DFT results

Compound & Space group & Case & Functional & Remark & Result \\
\hline
HfNbN2 & Pbcm & neutral Nb-on-Hf antisite, 32-atom cell & r²SCAN & - & mean outward displacement of first-shell atoms from the defect site -0.018 Å; maximum host-atom displacement 0.032 Å \\
Pb$_4$CdS$_3$Se$_2$ & #160 & (11-20) facet, d$_{slab}$ = 8.3 Å & EV93 & - & calculated bandgap energy 1.87 eV \\
Ti$_6$Al$_2$P & #189 & - & HSE06 & - & electronic DOS in a window of about ±0.4 eV centered on the Fermi energy 0.546 states/eV per atom \\
WRuCuNi & #47 & - & HSE06 & - & calculated bandgap energy 0.00 eV \\
Ca$_2$Rh & #140 & (101) facet, d$_{slab}$ = 6.9 Å & HSE06 & doubtful: it includes the strain energy of another functional's geometry & surface energy 0.73 J/m2 \\
Ca$_2$YAg & #99 & - & MACE-MPA-0 (machine-learned potential) & - & elastic tensor component C$_{44}$ 17.33 GPa; Hill-averaged Poisson ratio 0.256; v$_L$ (polycrystal) 3.661 km/s; isotropic aggregate V$_S$ 2.098 km/s; Debye temperature (elastic) 217.2 K \\
Sr3ScTa2O9 & P-3m1 & Ba substituting for Sr (site 2 of 2), 1 in 6 & rev-vdW-DF2 & - & electronic DOS in a window of about ±0.4 eV centered on the Fermi energy 0.185 states/eV per atom \\
magnesium orthosilicate & #164 & C$_{\mathrm{O}}$ defect (site 1 of 2), on 1 of 24 sublattice sites & PBEsol+SOC & - & calculated E$_{LUMO}$ − E$_{HOMO}$ 1.743 eV \\
AgHgSCl & #51 & - & r²SCAN & - & formation energy -0.46 eV per atom \\
YAgSn$_2$S$_4$ & #10 & - & r²SCAN & doubtful & electron band mass 0.37 m0 \\
NaLi2Sb & Fm-3m & (110) surface, 7.2 Å film & HSE06 & - & electron affinity 3.22 eV \\
Y3Co2Al9 & C2/m & neutral Co-on-Y antisite (17-fold site), 28-atom cell, from the pure elements & PET-OMat-S (machine-learned potential) & - & ΔE$_f$ 2.59 eV \\